{"formula": "ZnO (zinc oxide)", "case": "substitutional molybdenum on the zinc site, charge +3, spin 1/2, about Cs symmetry, nucleus: O with 3 Zn at 1.95 to 1.98 Å and 1 Mo at 2.16 Å, 2.16 Å from the atom with the most spin", "xc": "HSE06", "¹⁷O A-tensor eigenvalue of smallest magnitude [MHz]": -1.31, "intermediate-magnitude principal value of the ¹⁷O hyperfine tensor [MHz]": 3.84, "oxygen-17 hyperfine interaction tensor eigenvalue farthest from zero [MHz]": 4.88, "core spin-polarisation contribution to A_iso(¹⁷O) [MHz]": 0.06}
{"formula": "baddeleyite (zirconia)", "case": "complex formed by substitutional gallium on the zirconium site and an oxygen vacancy defect, charge +2, spin 1/2, on the O site with 3 Zr at a mean 2.09 Å, about C1 symmetry, nucleus: Zr with 7 O at 2.04 to 2.30 Å, 4.47 Å from the atom with the most spin", "xc": "PBEsol on HSE06 geometries", "⁹¹Zr quadrupole coupling constant CQ [MHz]": -24.8, "net spin within the atom's Voronoi cell [electrons]": 0.001}
{"formula": "a-In-Ga-O (cation ratio In:Ga = 2:1)", "case": "Ga atom (bonded to 4 O; to 5 O without the defect; 2.89 Å from the defect) at interstitial H (charge -1; as a hydroxyl; nearest metals In at 2.8 Å, In at 2.9 Å, Ga at 2.9 Å, In at 3.0 Å and In at 3.1 Å)", "xc": "LAK on r2SCAN geometries", "remark": "such values missed their lab check; a learned potential made the glass; metals trap two of the electrons, and in HSE06 such forms are almost never as stable as charge +1; includes a lasting rearrangement of the glass; the sign means little, as η is near 1", "NQCC C_Q for Ga-71 [MHz]": -11.0}
{"formula": "GaP (gallium phosphide)", "case": "gallium-on-phosphorus antisite defect, lowest-energy configuration for each charge state", "xc": "r2SCAN", "remark": "the spin is unsure; not checked against measurements", "(0/1−) acceptor level above the valence band [eV]": 0.59, "pressure coefficient of ε(0/-1) − EV [meV/GPa]": -2, "d(EC − ET)/dp, 0/-1 level [meV/GPa]": -17}